First-principles data

At the r2SCAN+D3(BJ) level, a hexagonal Ca3 Sn1(0001) slab (P6₃/mmc, #194) (slab thickness = 8.3 Å) shows an average DOS within approximately ±0.2 eV of the Fermi level of 0.436 states/eV per atom.